{"formula": "ZnTe", "experiment": "C44 31.15 GPa (cubic, single crystal, 298 K, constant E)", "xc": "revTPSS", "second-order elastic constant C33 [GPa]": 66.4, "second-order elastic constant C44 [GPa]": 31.0, "second-order elastic constant C66 [GPa]": 31.0}
{"formula": "Al2W3O12", "sg": "Pbcn", "xc": "r²SCAN", "second-order elastic constant C33 [GPa]": 132, "second-order elastic constant C44 [GPa]": 52.5, "second-order elastic constant C66 [GPa]": 31.7}